First-principles data

## 4H-SiC [P63mc], Cl on C's site next to Mg on Si's site, 4H polytype, charge 0, spin 1/2, on the hexagonal site of C and the quasi-cubic site of Si, about C1 symmetry, nucleus: Si with 4 C at 1.88 to 1.89 Å and 1 Si at 2.61 Å, 2.61 Å from the atom with the most spin
r2SCAN on HSE06 geometries results
remark: the isotropic part lacks core polarization
isotropic ²⁹Si hyperfine parameter A_iso: -26.9 MHz
anisotropic ²⁹Si hyperfine constant b (A∥ = a + 2b): -1.30 MHz

## diamond cubic Si [Fd-3m], interstitial Mg, charge +1, spin 1/2, about Td symmetry, nucleus: Si with 4 Si at 2.34 to 2.35 Å, 4.84 Å from the atom with the most spin, mean of 4 alike
PBEsol on HSE06 geometries results
remark: probably depends on the cell's size; sensitive to the k-mesh; the isotropic part lacks core polarization
isotropic ²⁹Si hyperfine parameter A_iso: -55.7 MHz
anisotropic ²⁹Si hyperfine constant b (A∥ = a + 2b): -1.76 MHz